First-principles data

monoclinic K2SrCdF6 [P21/c, No. 14]
functional: DFT-r2SCAN
energy above hull: 34 meV/atom
cohesive energy: 4.16 eV/atom
density: 3.72 g/cm³